G0W0 from r2SCAN (with r2SCAN's spin-orbit coupling added) predicts that CuAu-I ordered GaInAs2 has a calculated direct bandgap E_g,dir (G0W0 with SOC) of 0.60 eV and a calculated G₀W₀+SOC gap difference E_g(direct) − E_g(fundamental) of 0.00 eV.
G0W0 from r2SCAN (with r2SCAN's spin-orbit coupling added) gives Na2Cs3I5 [Immm, No. 71] a calculated direct bandgap E_g,dir (G0W0 with SOC) of 5.83 eV and a calculated G₀W₀+SOC gap difference E_g(direct) − E_g(fundamental) of 0.00 eV.
G0W0 from r2SCAN (with r2SCAN's spin-orbit coupling added) gives Be3ZnSe4 [P-43m, No. 215] a calculated direct bandgap E_g,dir (G0W0 with SOC) of 4.08 eV and a calculated G₀W₀+SOC gap difference E_g(direct) − E_g(fundamental) of 0.00 eV.
G0W0 from r2SCAN (with r2SCAN's spin-orbit coupling added) predicts that BaLu2O4 [Pnma] has a calculated direct bandgap E_g,dir (G0W0 with SOC) of 5.27 eV and a calculated G₀W₀+SOC gap difference E_g(direct) − E_g(fundamental) of 0.00 eV.